We ran GGA-PBEsol on Li$_2$Pt$_2$As (Immm, orthorhombic) and found that its ΔH$_f$ is -0.46 eV per atom.
When B$_2$AsP (P$\bar{4}$m2, tetragonal) is calculated with r²SCAN, the bulk modulus B$_0$ is 155 GPa.
When MgTe (phase not stated) is measured, the band gap is 3.49 eV. When MgTe (wurtzite, P63mc) is measured, the density is 3.85 g/cm³. When MgTe (zincblende, F-43m) is measured, the band gap is 3.4 eV (direct, low temperature). We ran r2SCANh on MgTe (Fm-3m) and found that its computed minimum direct band gap is 3.36 eV, its computed band-gap energy (incl. SOC) is 1.14 eV, its ρ is 4.80 g/cm³ and its ΔE vs. competing phases is 73 meV per atom.
When Ge4SiO4TeSe5 (P-4) is calculated with HSE, the computed minimum direct band gap is 2.91 eV.